Simulation summary

At the HSE06 (partly with r²SCAN force constants) + T-matrix and Boltzmann transport level, magnesium on a lattice site in diamond (carbon) (defect density 1e20 cm-3, +1 charge state, 3 unpaired spins, electron-phonon scattering not included) (remark: the same calculation in r2SCAN missed its lab check on dopants that give free carriers; leaves out scattering by the defect's spin or reorientation; from a small supercell, whose images affect the defect strongly) shows a suppression of the phonon thermal conductivity at 300 K of 74 % and an extra thermal resistivity at T = 300 K of 1.1 m K/kW.
At the HSE06 (partly with r²SCAN force constants) + T-matrix and Boltzmann transport level, a gadolinium dopant on an aluminum site in aluminum nitride (AlN) (isotropic average, with 1e20 neutral defects per cm³) (remark: the same calculation in r2SCAN missed its lab check) shows a suppression of the phonon thermal conductivity at 300 K of 67 % and an extra thermal resistivity at T = 300 K of 5.9 m K/kW.